CuAuZn3 (P21/m); r2SCAN; field gradient Vzz (Au): 13.8 ×10²¹ V/m²; field gradient's asymmetry (Au): 0.55
Ta$_2$RhPt (I4/mmm, no. 139); r2SCAN; field gradient Vzz (Pt): -7.20 ×10²¹ V/m²; field gradient's asymmetry (Pt): 0.00
CuAuZn6 (P-1); r2SCAN; field gradient Vzz (Au): 15.7 ×10²¹ V/m²; field gradient's asymmetry (Au): 0.01
IrGa (P2$_1$3, no. 198); r2SCAN; field gradient Vzz (Ir): 14.6 ×10²¹ V/m²; field gradient's asymmetry (Ir): 0.00; quadrupole coupling size (Ir): 288 MHz; highest NQR line (Ir): 144 MHz
YPd2Au (P4/mmm); r2SCAN; field gradient Vzz (Au): -14.8 ×10²¹ V/m²; field gradient's asymmetry (Au): 0.00; quadrupole coupling size (Au): 196 MHz; highest NQR line (Au): 97.9 MHz
AuAlS2 (Cc); r2SCAN; field gradient Vzz (Au): -45.7 ×10²¹ V/m²; field gradient's asymmetry (Au): 0.37; quadrupole coupling size (Au): 605 MHz; highest NQR line (Au): 309 MHz
Ba6Pd2As (C2/m); r²SCAN+rVV10; field gradient Vzz (As): 2.00 ×10²¹ V/m²; field gradient's asymmetry (As): 0.86; quadrupole coupling size (As): 15.1 MHz; highest NQR line (As): 8.42 MHz
LaNbSi (P4/nmm, no. 129); r2SCAN; field gradient Vzz (La): -4.09 ×10²¹ V/m²; field gradient's asymmetry (La): 0.21; quadrupole coupling size (La): 20.4 MHz; highest NQR line (La): 4.34 MHz; field gradient Vzz (Nb): 0.93 ×10²¹ V/m²; field gradient's asymmetry (Nb): 0.14
BaAuF$_6$ (P$\bar{1}$, no. 2); r2SCAN; field gradient Vzz (Au): -24.7 ×10²¹ V/m²; field gradient's asymmetry (Au): 0.12
Y$_3$ZnSi$_2$ (Pnma, no. 62); r2SCAN; field gradient Vzz (Zn): 1.28 ×10²¹ V/m²; field gradient's asymmetry (Zn): 0.23; quadrupole coupling size (Zn): 3.78 MHz; highest NQR line (Zn): 1.12 MHz
Mg$_3$Au$_2$Ga$_3$ (Cmcm, no. 63); r2SCAN; field gradient Vzz (Au): 17.2 ×10²¹ V/m²; field gradient's asymmetry (Au): 0.34; quadrupole coupling size (Au): 227 MHz; highest NQR line (Au): 116 MHz
SrPt$_3$Ag$_2$ (P6/mmm, no. 191); r2SCAN; field gradient Vzz (Pt): -18.4 ×10²¹ V/m²; field gradient's asymmetry (Pt): 1
polar lithium osmate; r2SCAN; field gradient Vzz (Os): 1.59 ×10²¹ V/m²; field gradient's asymmetry (Os): 0.00
HgMn$_5$Cl$_{12}$ (C2/m, no. 12); r²SCAN+U+rVV10; field gradient Vzz (Hg): 4.43 ×10²¹ V/m²; field gradient's asymmetry (Hg): 0.01; quadrupole coupling size (Hg): 41.4 MHz; highest NQR line (Hg): 20.7 MHz
MnPdCuAu (I-4m2); r2SCAN; field gradient Vzz (Au): 10.3 ×10²¹ V/m²; field gradient's asymmetry (Au): 0.00; quadrupole coupling size (Au): 136 MHz; highest NQR line (Au): 68.2 MHz
PtCuAuZn (Pmmm, no. 47); r2SCAN; field gradient Vzz (Pt): -11.5 ×10²¹ V/m²; field gradient's asymmetry (Pt): 0.54
Cu$_3$Ir$_4$O$_{12}$ (Im$\bar{3}$, no. 204); r²SCAN+U; field gradient Vzz (Ir): 11.5 ×10²¹ V/m²; field gradient's asymmetry (Ir): 0.00
CsHgNbCl$_6$ (P312, no. 149); r²SCAN+rVV10; field gradient Vzz (Hg): 3.38 ×10²¹ V/m²; field gradient's asymmetry (Hg): 0.00
MgZrIrPt (I-4m2); r2SCAN; field gradient Vzz (Ir): 3.74 ×10²¹ V/m²; field gradient's asymmetry (Ir): 0.00; quadrupole coupling size (Ir): 73.8 MHz; highest NQR line (Ir): 36.9 MHz
FrHgI$_3$ (C2/m, no. 12); r²SCAN+rVV10; field gradient Vzz (Hg): -15.2 ×10²¹ V/m²; field gradient's asymmetry (Hg): 0.91; quadrupole coupling size (Hg): 143 MHz; highest NQR line (Hg): 80.5 MHz
Na$_6$AuBr$_8$ (I4/mmm, no. 139); r²SCAN+rVV10; field gradient Vzz (Au): -3.31 ×10²¹ V/m²; field gradient's asymmetry (Au): 0.00; quadrupole coupling size (Au): 43.8 MHz; highest NQR line (Au): 21.9 MHz
Sc$_2$PtCu$_2$AuAl$_2$ (P$\bar{4}$m2, no. 115); r2SCAN; field gradient Vzz (Pt): 1.15 ×10²¹ V/m²; field gradient's asymmetry (Pt): 0.00
TaRu$_2$Pt (P4/mmm, no. 123); r2SCAN; field gradient Vzz (Ta): -0.38 ×10²¹ V/m²; quadrupole coupling size (Ta): 29.1 MHz; highest NQR line (Ta): 6.23 MHz; field gradient Vzz (Ru): -0.91 ×10²¹ V/m²; field gradient's asymmetry (Ru): 0.79
PuOs$_3$B$_2$ (P6/mmm, no. 191); r2SCAN; field gradient Vzz (Os): 18.6 ×10²¹ V/m²; field gradient's asymmetry (Os): 0.45; quadrupole coupling size (Os): 387 MHz; highest NQR line (Os): 200 MHz